a mean-field microkinetic model on optB88-vdW//rev-vdW-DF2 (worse than guessing on published processes) run on thermal atomic layer deposition of W on W(110) using WF6, NH3 and H2, pulsed in that order, doses: 10 Pa for 2 s then 100 Pa for 10 s then 100 Pa for 10 s, with 5 s purges (remark: this model missed its lab check; saturation is unsure, as dense layers rebuild the surface; self-limited growth) finished: net GPC (W, 300 °C) = 1.3 atoms/nm², net GPC (W, 400 °C) = 2.0 atoms/nm²